Simulation summary

NaInS₂ (I4̄2d, tetragonal)
functional: HSE06 hybrid DFT
E_form: -1.00 eV per atom

BaRh₂As (R3̄m, rhombohedral), using the BaRh₂Sb cell parameters
functional: HSE06 hybrid DFT
remark: without LO-TO splitting
maximum zone-center phonon frequency (no LO-TO splitting): 174 cm⁻¹

AuSb (P63/mmc)
functional: GGA-PBEsol
remark: doubtful: two programs disagree under PBEsol
electrical resistivity at 300 K: 13.1 micro-ohm cm

Sn₂CdO₂Cl₂ (C2/m, monoclinic)
functional: r²SCAN+rVV10
volume per atom: 21.1 A^3/atom

arsenopyrite (iron arsenide sulfide)
functional: TPSSh
computed E_gap: 1.28 eV
experiment: band gap = 0.78 eV

TlFeB₂O₆ (R3̄, rhombohedral), using the InFeB₂O₆ cell parameters
functional: PBEsol+SOC
magnetic moment per atom: 0.50 μB/atom

FeTeSe (Pmn2₁, orthorhombic)
functional: GGA-PBEsol
remark: doubtful: two programs disagree under PBEsol
E_form: -0.34 eV per atom

Pb₃HgSe₃Te (R3m, rhombohedral)
functional: MACE-MPA-0 (machine-learned potential)
volume per atom: 29.7 A^3/atom

MgScIrSi (F4̄3m, cubic)
functional: MACE-MPA-0 (machine-learned potential)
lowest Γ-point phonon frequency excluding acoustic modes (imaginary reported as negative): 112.2 cm⁻¹

Cu₂SiS₂Te (Imm2, orthorhombic), under 4 GPa pressure
functional: GGA-PBEsol
remark: doubtful
total (electronic + ionic) dielectric constant: 12.2

Ga₂SiSe (I4̄2d, tetragonal), using the Ga₂SiTe cell parameters
functional: HSE06 hybrid DFT
computed E_gap: 1.18 eV

PdPt₂Se₆ (R3̄, rhombohedral)
functional: r²SCAN+rVV10
crystal density: 8.715 g/cm^3
mean NN distance: 2.515 Å
cell parameter a: 6.483 Å
lattice parameter c: 15.24 Å
mean bond length at the Pd site for 6-fold coordination: 2.524 Å
mean bond length at the Pt site for 6-fold coordination: 2.515 Å